Simulation summary

PBEsol predicts that Ta5Ga6 (space group Cmmm) (at 20 GPa) has a near-Fermi-level density of states (DOS, window half-width ≈ 0.4 eV) of 0.397 states/eV per atom.